Calculated properties

crystal  symmetry  system  method  remark  result
Hf₄Ru₅Sn intermetallic  P4/mmm  -  DFT (LDA)  doubtful: it includes the strain energy of another functional's geometry  E_f -0.66 eV per atom
orthorhombic LaTaO₄  -  substitutional barium impurity at the lanthanum site, substitution level 1/4  MACE-MPA-0 (machine-learned potential)  -  ΔE_sub 2.80 eV
VNbO₄ (vanadium niobium oxide)  I4₁/a  (001) surface plane, slab thickness = 5.1 Å  hybrid DFT (HSE06)  -  electron affinity χ 4.25 eV
CaNiRuGe₂ (calcium nickel ruthenium germanide)  I4̄m2  (100) surface plane, slab thickness = 8.0 Å  DFT (r2SCAN)  -  surface energy per unit area 1.55 J/m^2